Computed values

Task: estimate the r2SCAN+rVV10 result for BaAg$_2$SiSe$_3$S (Cm, No. 8).
Answer: mean electron effective mass 0.21 electron masses

Task: estimate the r2SCAN result for Ag6F5 (C2/m).
Answer: states at the Fermi level per eV per atom of its element (Ag 4d) 0.048 and states at the Fermi level per eV per atom of its element (F 2p) 0.085

Q: What does r2SCAN+rVV10 give for C$_{10}$H$_6$CuN$_4$O$_4$ (P2$_1$/c, No. 14)?
A: The nearest neighbours (C–H) is 1.08 Å, the nearest neighbours (C–O) is 1.23 Å, the nearest neighbours (C–N) is 1.32 Å and the nearest neighbours (Cu–O) is 1.95 Å.

Q: What does r2SCAN+U+rVV10 give for Fr$_3$NaMn$_2$Cl$_8$ (P$\bar{3}$m1, No. 164)?
A: The quadrupole coupling size (Mn) is 26.8 MHz and the highest NQR line (Mn) is 8.05 MHz.

Q: What does r2SCAN give for YZrAs (I4/mmm, No. 139)?
A: The interband ε2 (0.5 eV) is 49, the interband ε2 (0.75 eV) is 38, the interband ε2 (1 eV) is 28, the interband ε2 (1.25 eV) is 22, the interband ε2 (1.5 eV) is 15 and the interband ε2 (2 eV) is 14.

Q: What does r2SCAN+U give for CoMnFeO$_4$ (P4$_1$22, No. 91)?
A: The quadrupole coupling size (Mn) is 33.9 MHz, the highest NQR line (Mn) is 9.96 MHz, the field gradient Vzz (Fe) is 4.81 ×10²¹ V/m² and the field gradient's asymmetry (Fe) is 0.73.

Q: What does r2SCAN+U give for NiB$_4$O$_7$ (Cmcm, No. 63)?
A: The bulk modulus is 236 GPa.

Task: estimate the r2SCAN+rVV10 shifted to the HSE06 gap result for C13H12ClCuN9S (Cmc21).
Answer: refractive index at 589 nm (along a) 1.87, refractive index at 589 nm (along b) 1.91 and refractive index at 589 nm (along c) 1.86

Task: estimate the r2SCAN result for Sm$_2$SiO$_4$Se (Pbcm, No. 57).
Answer: bulk modulus 115 GPa

Q: What does HSE06 give for Mg$_2$NiI$_6$ (P$\bar{3}$1m, No. 162)?
A: The sizes of the largest moments within atomic spheres (Ni) is 1.57 μB.

Q: What does r2SCAN+rVV10 shifted to the HSE06 gap give for C$_2$H$_7$N$_7$O (P2$_1$/c, No. 14)?
A: The onset of direct absorption at 1 per μm is 5.62 eV, the theoretical onset above band gap is 0.16 eV, the onset of direct absorption at 10 per μm is 5.70 eV, the direct absorption at 589 nm is 0.00 per μm and the efficiency of an ideal solar cell 0.5 μm thick by direct absorption is 0.0 %.

Task: estimate the r2SCAN+rVV10 result for Au3Sn2Bi3 (Cmcm).
Answer: reflectance (450 nm) 72 %, reflectance (550 nm) 72 %, reflectance (633 nm) 73 % and reflectance (650 nm) 74 %

Task: estimate the r2SCAN+rVV10 result for BaCa2Se3 (P-3m1).
Answer: nearest neighbours (Ca–Se) 3.00 Å and nearest neighbours (Ba–Se) 3.23 Å

Task: estimate the r2SCAN result for Rb$_2$NaAl$_6$F$_{21}$ (C2, No. 5).
Answer: quadrupole coupling size (Na) 2.11 MHz and highest NQR line (Na) 1.07 MHz

Q: What does r2SCAN give for KAgP2O6 (P21/c)?
A: The field gradient Vzz (K) is -1.20 ×10²¹ V/m², the field gradient's asymmetry (K) is 0.94, the quadrupole coupling size (K) is 1.75 MHz, the highest NQR line (K) is 0.994 MHz, the field gradient Vzz (Ag) is 3.21 ×10²¹ V/m² and the field gradient's asymmetry (Ag) is 0.68.

Task: estimate the r2SCAN+rVV10 result for AuMo$_6$Se$_6$ (C2/m, No. 12).
Answer: reflectance (450 nm) 45 %, reflectance (550 nm) 43 %, reflectance (633 nm) 42 % and reflectance (650 nm) 41 %

Q: What does r2SCAN+rVV10 give for LaAgSnTe3 (P21/m)?
A: The band centre from the valence band top (filled shells, Sn 5s) is -5.90 eV, the electrons per atom (filled shells, Sn 5p) is 1.9, the electrons per atom (filled shells, Te 5s) is 1.7, the band centre from the valence band top (filled shells, Te 5s) is -11.17 eV, the electrons per atom (filled shells, Te 5p) is 4.5 and the band centre from the valence band top (filled shells, Te 5p) is -2.55 eV.

Q: What does r2SCAN+U give for spinel nickel germanate?
A: The quadrupole coupling size (Ge) is 0.327 MHz, the highest NQR line (Ge) is 0.055 MHz, the field gradient Vzz (O) is 10.5 ×10²¹ V/m², the field gradient's asymmetry (O) is 0.00, the quadrupole coupling size (O) is 6.50 MHz and the highest NQR line (O) is 1.95 MHz.

Task: estimate the r2SCAN result for Ca$_2$CuZn$_3$Ga$_4$ (P$\bar{4}$m2, No. 115).
Answer: plasma frequency 6.26 eV, rms Fermi velocity 8.75 ×10⁵ m/s, resistivity times mean free path 11.3 ×10⁻¹⁶ Ω m², lowest plasma frequency 5.65 eV, highest plasma frequency 6.54 eV and resistivity times mean free path along best axis 10.1 ×10⁻¹⁶ Ω m²

Task: estimate the r2SCAN result for Ba3AlHO4 (Pnma).
Answer: bulk over shear modulus 1.96, longitudinal sound speed 4.75 km/s, transverse sound speed 2.62 km/s, mean sound speed 2.92 km/s, Debye temperature 336 K and minimum lattice thermal conductivity 0.83 W/(m K)

Task: estimate the r2SCAN+U result for NiRhF$_4$ (P$\bar{1}$, No. 2).
Answer: energy above hull 149 meV/atom and density 5.66 g/cm³

Q: What does r2SCAN give for La$_2$NiIn$_8$ (P4/mmm, No. 123)?
A: The resistivity times mean free path along worst axis is 30.1 ×10⁻¹⁶ Ω m².

Q: What does HSE06 give for C$_{12}$H$_{23}$PSe (P$\bar{1}$, No. 2)?
A: The theoretical band gap is 5.00 eV.

Task: estimate the r2SCAN+rVV10 result for K$_3$ZrSe$_3$ (C2/m, No. 12).
Answer: theoretical band gap 0.62 eV